First-principles data

(10-1) LiGaSiTeS3 surface (P1) by r²SCAN (remark: may be polar) -> surface energy 0.48 J/m2
(0001) Hf3C2Sb2 surface (P-3m1) by PBEsol -> work function 4.65 eV
ScSbO3 (R3m) by r²SCAN -> bulk modulus 88 GPa
potassium tin oxide K2SnO2 (P-1) by HSE06 -> calculated band gap 2.24 eV
Cu2Pa4O11 (C2/c) by r²SCAN -> formation energy -3.19 eV/atom
Co3GeAs2 (P-62m) by r²SCAN -> calculated band gap 0.00 eV
MnHf3Ti7WO24 (P1) by r²SCAN (remark: the magnetic order is undecided) -> net magnetic moment 0.14 μB/atom
ordered Mg0.25Zn0.75Se (P-43m), carriers: holes by HSE06 with spin-orbit coupling where it matters, at 300 K -> density-of-states mass of the holes in HSE06 1.20 mₑ